Calculations on CH3CH2C(O)CHCHCCHCH/Mo(110) with rev-vdW-DF2 (remark: this method missed its lab check) yield a formation energy referenced to gas-phase CH4, H2O and H2 of 4.59 eV.
Calculations on an isolated pair of neutral B and I atoms (lowest electronic state found, positive if the I end is positive) with scalar-relativistic r2SCAN yield a μ at 1.1 Å separation of 4.31 D, a μ at 1.2 Å separation of 4.92 D, a μ at 1.3 Å separation of 5.14 D, a μ at 1.4 Å separation of 5.13 D, a μ at 1.5 Å separation of 4.93 D and a μ at 1.6 Å separation of 4.59 D.
Calculations on the gas-phase reaction AlCl2(NHiPr) → AlCl2(NH2) + propene with transition-state theory on PBE0-D3(BJ) (remark: not checked against measurements) yield a log10 of the high-pressure-limit unimolecular rate constant k∞ in s⁻¹ at 200 °C of -20.4, a log10 of the high-pressure-limit unimolecular rate constant k∞ in s⁻¹ at 300 °C of -14.4 and a log10 of the high-pressure-limit unimolecular rate constant k∞ in s⁻¹ at 400 °C of -10.2.
With HSE06 on r2SCAN geometries, we obtain for an O atom (bonded to 3 In and 1 Zn; 2.98 Å from the defect) at an O vacancy holding two H (charge +2; as one H on metal and a hydroxyl; the missing O was bonded to 1 In, 1 Ga and 2 Zn; nearest metals In at 1.8 Å, Zn at 2.0 Å, Zn at 2.2 Å, Ga at 2.4 Å and Zn at 3.6 Å) in amorphous In-Ga-Zn oxide (In:Ga:Zn = 2:1:1) (remark: such values missed their lab check; a learned potential made the glass) an oxygen-17 quadrupolar coupling C_Q of -2.28 MHz.
With optB88-vdW//r2SCAN+rVV10, we obtain for TiCl4 adsorbed on a full inhibitor layer of bis(dimethylamino)dimethylsilane (bound by SiMe2(NMe2)2 + H* → SiC4H12N* + C2H7N; 2.1 per nm²), less one molecule per cell, on amorphous SiO2 with 4.1 OH per 100 Å² of surface (supercell area of 1.45 nm²) (remark: not checked against measurements; one patch of a glass that a learned potential made; the reference layer relaxed to a lower form; the slab has a lower form) an adsorption energy of the intact molecule, negative when bound of -0.51 eV.
Calculations on the (V_O + V_O) complex in baddeleyite-type HfO2 (charge +1, spin 1/2, on the O site with 4 Hf at a mean 2.20 Å and the O site with 3 Hf at a mean 2.08 Å, about C1 symmetry, nucleus: Hf with 5 O at 2.03 to 2.23 Å, 3.43 Å from the atom with the most spin) with r2SCAN on HSE06 geometries (remark: hardly checked against measurements for such a metal; the orbital term is left out, and may be large; the isotropic part lacks core polarization) yield an isotropic hyperfine coupling constant of ¹⁷⁷Hf of -13.6 MHz and a dipolar ¹⁷⁷Hf hyperfine coupling constant T (A∥ = a_iso + 2T) of 7.93 MHz.
With DFT-PBEsol, we obtain for polar orthorhombic (Pca21) HfO2 with Ce on 6.25% of the cation sites (no applied stress, one quasirandom Hf30Ce2O64 supercell, single-domain homogeneous reversal, Pbcm-mediated, O crossing from one side of the cation planes to the other) (remark: the same calculation in r2SCAN+rVV10 missed its lab check; real films switch at far lower fields) an Ec (intrinsic, max. path slope, forward) of 18.8 MV/cm and an intrinsic coercive field from the maximum slope of the switching path, backward of 18.8 MV/cm.
Calculations on Ru on Rh's site in RhAl [Pm-3m] with PBEsol + defect scattering theory (remark: not checked against measurements) yield a specific residual resistivity (dilute limit) of 0.987 μΩ cm per at.%.
With PBE0-D3(BJ)/SMD//B3LYP-D4, we obtain for Ge–S bond cleavage in GeH2(OH)-SGeH3 (a cluster model of GeS2) by H3PO4 in aqueous solution (3 extra explicit H2O, [etchant] = 1 M, direct route, no adduct) (remark: this method missed its lab check) a Gibbs energy change ΔG for forming the prereaction complex from the separated reactants at 25 °C of 11.8 kJ/mol, a ΔG(TS) vs. isolated reactants at 25 °C (Ge–O formation, Ge–S scission, 2 H transfers) of 76.6 kJ/mol and a G(product complex) − G(separated reactants) at 25 °C of 36.0 kJ/mol.
With DFT-r2SCAN, we obtain for ZrO2 (polar orthorhombic, Pca2_1) co-doped with La on 6.25% and Gd on 6.25% of cation sites, with charge-compensating vacancies on 3.12% of the O sublattice (fully relaxed Zr28La2Gd2O62 supercell, one special quasi-random structure) (remark: not checked against measurements; the polar phase is strongly distorted) an average ion-clamped dielectric constant ε∞ of 4.90.
With PBE0-D3(BJ)//ωB97X-D3(BJ), we obtain for the gas-phase dissociation SnMe2(CF3) → SnMe2 + CF3 (remark: not checked against measurements) a bond dissociation energy (BDE) at 0 K of 1.66 eV.
With r2SCAN+rVV10, we obtain for polar orthorhombic (Pca21) HfO2 with Zr on 50% of the cation sites (fully relaxed Hf16Zr16O64 supercell, one special quasi-random structure) (remark: not checked against measurements) a bulk modulus (Voigt–Reuss–Hill average) of 221 GPa and an isotropic aggregate shear modulus, (GV + GR)/2 of 116 GPa.
Calculations on Mg5In2 [#72] (structure optimized with r2SCAN, axes chosen so that b > a > c) with DFT-r2SCAN yield a ρ₀λ product along a (constant mean free path approximation) of 16.1 ×10⁻¹⁶ Ω m², a ρ₀λ product along b (constant mean free path approximation) of 14.4 ×10⁻¹⁶ Ω m², a ρ₀λ product along c (constant mean free path approximation) of 17.0 ×10⁻¹⁶ Ω m² and a resistivity times electron mean free path (same λ for all states, from the directional mean of the conductivity) of 15.8 ×10⁻¹⁶ Ω m².
Calculations on a surface Si atom (bonded to H and 2 Si, and to O of the adsorbate; 0.1 Å above the adsorbate-free surface's top heavy atom; one of 2 alike) beside reacted N2O (split into N2 (with no bond to the surface) and O (on Si)) on hydrogen-passivated Si(100)-2×1 surface with a single H on every dimer atom (adsorbed at a surface density of 0.85 × 10¹⁴ per cm²) with PBEsol ΔSCF on r2SCAN+rVV10 geometries (remark: other products may be lower) yield a Si 2p3/2 core-electron binding energy (CEBE) from the adsorbate-free substrate's vacuum level on a scale anchored to one measured line of 105.04 eV and a ΔBE(Si 2p3/2) vs. the substrate peak of 1.04 eV.
With DFT-r2SCAN, we obtain for an O atom (bonded to 1 In, 1 Ga and 2 Zn; 3.16 Å from the defect) at an O vacancy holding one H (charge -1; as H on metal; the missing O was bonded to 2 In, 1 Ga and 1 Zn; nearest metals Ga at 1.9 Å, Zn at 1.9 Å, In at 2.1 Å, In at 2.3 Å and In at 3.7 Å) in non-crystalline In–Ga–Zn oxide with [In]:[Ga]:[Zn] = 3:1:2 (remark: such values missed their lab check; a learned potential made the glass; metals trap two of the electrons, and in HSE06 such forms are almost never as stable as charge +1; the sign means little, as η is near 1) an oxygen-17 quadrupolar coupling C_Q of 3.10 MHz and a quadrupole asymmetry parameter η of 0.92.
Calculations on an H atom (neighbours Zn at 1.76 Å (which has 4 O), In at 2.07 Å (5 O), In at 2.07 Å (5 O); nearest O at 2.58 and 2.72 Å) at an O vacancy holding one H (charge -1; as H on metal; the missing O was bonded to 3 In and 1 Zn; nearest metals Zn at 1.6 Å, In at 2.1 Å, In at 2.2 Å, In at 3.6 Å and In at 3.7 Å) in non-crystalline In–Ga–Zn oxide with [In]:[Ga]:[Zn] = 4:1:1 with HSE06 on r2SCAN geometries (remark: such values missed their lab check, which had only other elements; a learned potential made the glass; it may ionize in a larger cell; metals trap two of the electrons, and in HSE06 such forms are almost never as stable as charge +1; includes a lasting rearrangement of the glass) yield a ²H quadrupolar coupling constant (C_Q) of -0.029 MHz and a quadrupole asymmetry parameter η of 0.65.
With transition-state theory on CCSD(T)//PBE0-D3(BJ), we obtain for the gas-phase reaction Zr(NMe2)3(NEt2) → ZrH(NMe2)3 + EtN=CHMe (remark: not checked against measurements; the saddle lies below the separated products) a log10 of the high-pressure-limit unimolecular rate constant k∞ in s⁻¹ at 200 °C of -4.5, a log10 of the high-pressure-limit unimolecular rate constant k∞ in s⁻¹ at 300 °C of -1.5 and a log10 of the high-pressure-limit unimolecular rate constant k∞ in s⁻¹ at 400 °C of 0.7.
With r2SCAN+rVV10, we obtain for the reaction In-O + H2O → In-OH + H-O of one molecule with one In-O bond in InGaZnO4 (amorphous) (at one 2.12 Å bond picked for a low transition state, with the attacked In bonded to 6 O, and the leaving O to 1 Zn and 2 In at angles of 116° and 138° to the bond, with the molecule beside it, before it reacts) (remark: a learned potential made the glass; other bonds change too) a distance between the attacked In and the leaving O of 2.17 Å, an In(attacked)–O(molecule) distance of 3.06 Å, a r(O_mol···H_transferred) of 0.99 Å and an interatomic distance between the departing O and the migrating H of 1.99 Å.
Calculations on perovskite SrTiO3 with 2 Sr replaced by Ca in a supercell of 8 formula units (single quasirandom supercell optimized at zero stress, Pmm2, pseudocubic axes ordered a ≤ b ≤ c) with DFT (LDA) (remark: not checked against measurements; the perovskite cell's tilts and polarity may come from its cation order; the cell is polar, so this may be a frozen ferroelectric's response; omits the quantum motion that keeps real SrTiO3 non-polar; includes local shifts around the defects) yield a P_ionic from formal oxidation states of 13.2 μC/cm2.
With r2SCAN+rVV10, we obtain for near-interface trivalent silicon (two Si back bonds, one O back bond), Al2O3 on Si(001) (0.6 Å into the Si from interface 1, the upper (001) face of Si against Al2O3, total charge 0, reaction: Si• + HF → Si-F + H) (remark: one path at one site in one model; a route with other bond changes is lower; the released atom ends up bonded, not free; not checked against measurements) a forward energy barrier of 1.53 eV and an activation energy of the reverse reaction of 1.76 eV.
With ωB97X-D3(BJ), we obtain for the product complex of the gas-phase abstraction Ir(MeCp)(chd) + O → Ir(cyclo[C(CH2)CHCHCHCH])(chd) + OH (triplet; chd: 1,3-cyclohexadiene) a ΔS(298 K, 1 bar) relative to separated reactants of -118.7 J/(mol K), a r(Ir–O) for the extra bond linking the two reactants of 1.95 Å, a bond order (Mayer) of the additional Ir···O bonding interaction between the reactants of 0.91, a Hirshfeld group charge Q of the atoms originating from the first reactant of 0.35 e and a summed atomic spin populations Σρ_spin of the reactant 1 fragment of 1.93.
With B2GP-PLYP-D3(BJ)//ωB97X-D3(BJ), we obtain for the gas-phase ion-pair formation e⁻ + C2F3I → CF2CI⁺ + F⁻ + e⁻ (parent molecule: trifluoroiodoethylene) (remark: not checked against measurements) a thermodynamic threshold (T = 0 K) of 10.26 eV.
Calculations on the etch step *Ru + *OH + HCl(g) → *Ru-Cl + H2O(g) (HCl turning OH into H2O; once the site has reacted with 1 HCl) on Ru(0001), with a quarter layer of O in hcp hollows (2×2) (cell area 1.01 nm²) with r2SCAN+rVV10 (remark: not checked against measurements; a better way to the gas may need less) yield a reaction energy of the product desorption step of 0.42 eV.
With B2GP-PLYP-D3(BJ)//ωB97X-D3(BJ), we obtain for the gas-phase dissociative electron attachment e⁻ + AlH(vinyl) → Al(vinyl) + H⁻ (remark: not checked against measurements) a thermodynamic threshold (T = 0 K) of 1.43 eV.